First-principles data

TaRhCu2 (space group P4/mmm) by DFT (PBEsol) => softest optical mode frequency at q = 0 (negative if unstable) 127.0 cm⁻¹
orthorhombic Pb₂NbTiO₆ (space group Pmm2) by DFT-LDA => cell volume per atom 13 Å^3/atom
TiTe₂, isolated sheet by revPBE => work function φ 4.8 eV
monoclinic ZnSiSe₃ (space group Cm), at 1.5 GPa by optB86b-vdW => calculated lowest direct bandgap 0.412 eV
K3P (space group P63/mmc), +1.8% shear strain between [1-100] and [0001] by DFT (PBE) => calculated band gap 0.2 eV
monoclinic Sn₂OH₂ (space group C2/m) by DFT-LDA => cell volume per atom 15 Å^3/atom
W2S3Se, sheet, +4% uniaxial strain along a shortest lattice vector by HSE06 hybrid DFT => calculated band gap 2.0 eV
B2 RuTi by r2SCAN meta-GGA => C44 93.01 GPa, Hill-averaged Poisson ratio 0.284, polycrystalline longitudinal sound velocity 6.776 km/s, polycrystalline shear wave velocity 3.720 km/s, Debye temperature from elastic constants 506.9 K